Simulation summary

Crystal; Symmetry; Case; Functional; Remark; Result
polar Pca2₁ ZrO2 with cation-site fractions of 9.38% La and 9.38% V; -; zero external stress, one special quasi-random Zr26La3V3O64 cell, domain-wall-free switching with interchange of the spacer and polar layers; LDA; "the same calculation in r2SCAN+rVV10 missed its lab check; the polar phase is strongly distorted; real films switch at far lower fields"; "ideal coercive field from the steepest point of the switching energy profile, forward 5.3 MV/cm; ideal coercive field from the steepest point of the switching energy profile, backward 6.7 MV/cm"
zinc-blende InP; F-43m; Y on In's site, charge 0, atom: In with 4 P at 2.55 to 2.56 Å, 4.2 Å from the defect; PBEsol ΔSCF on r2SCAN geometries; "such values missed their lab check, which had only other elements; one k-point can split like atoms by about 0.3 eV"; In 3d binding energy shift with respect to the pristine bulk 0.01 eV
hydroxylated α-Al2O3(0001) with a bridging OH density of 15.3 nm⁻²; -; "band of the Al-O stretch of OH bonded to two Al (mixed with the symmetric Mo-F stretch of F bonded to Mo; 3 modes per cell) at the reacting site after the step O-H* + MoF6 → O-MoF5* + HF, slab model with a cell area of 1.4 nm²"; PBEsol; "not checked against measurements; the product may have lower forms; less sure, as it couples to atoms that were held; rough, from few k-points"; absolute IR intensity A per cell (E ∥ surface, both directions summed) 450 km/mol
TiB2; P6/mmm; C in an interstitial position, another low-energy site, C coordinated by 4 B and 2 Ti, 1.54 Å from the closest ideal Ti lattice site; r2SCAN; -; "Bader charge on C -1.74 e; Bader atomic volume of carbon 8.9 Å³"
polar orthorhombic (Pca21) Hf0.5Zr0.5O2 with Pr on 12.5% of the cation sites and compensating vacancies on 3.12% of the O sites; -; stress-free, one quasi-random Hf14Zr14Pr4O62 cell; PBEsol; not checked against measurements; "a lattice parameter 5.279 Å; cell length b 5.096 Å; c-axis lattice parameter 5.150 Å"
regular Si–O bond near the SiO2/Al0.25Ga0.75N interface on the polar faces; -; 1.4 Å into the amorphous SiO2 from interface 2, the N face, (000-1), of Al0.25Ga0.75N against SiO2, total charge 0, reaction: Si-O + H2 → Si-H + H-O; RPBE; "one path at one site in one model; the bonds that change differ from those named; the products have a lower arrangement; not checked against measurements"; relative energy of the final state (zero: separated neutral site and H2 gas molecule) 1.94 eV
diffusion of the pair of substitutional Al and a vacancy on Si sites along the (103)[010] symmetric tilt grain boundary in C11b WSi2; -; -; RPBE; not checked against measurements; segregation energy referenced to the identical defect in bulk WSi2 (negative values favor segregation) -1.25 eV
O(2×2)/Ru(0001) surface with hcp-site O at 1/4 ML coverage; -; C atom (bonded to 3 H and C) of intact adsorbed Pt(MeCp)Me3, coverage 0.99 × 10¹⁴ cm⁻²; RPBE ΔSCF on r2SCAN+rVV10 geometries; "not checked against measurements; partly dissociated, with a bond stretched by over 18%"; core-level C 1s binding-energy shift (relative to C bonded to 3 H and C in gaseous Pt(MeCp)Me3, after adding the adsorbate-free surface's work function) -1.27 eV